First-principles data

compound; space group; theory; result
Mn6Sc2O9; P-31m, no. 162; DFT-r2SCAN; "theoretical density 4.86 g/cm3; formation energy with respect to competing phases 73 meV/atom; cohesive energy of the solid 5.53 eV per atom"
(010) K3GaAs2 surface; Ibam, no. 72; r²SCAN+rVV10; "depth of the valence band maximum below the vacuum level in semilocal DFT 2.31 eV; EA (semi-local DFT) 1.20 eV"